## MoRu$_8$ in I4/mmm
GFN1-xTB (tight binding) results
volume: 14.6 Å³ per atom

## Ba$_2$Ag$_4$InGe$_3$ in P$\bar{4}$m2
r²SCAN+rVV10+SOC results
volume: 23.5 Å³ per atom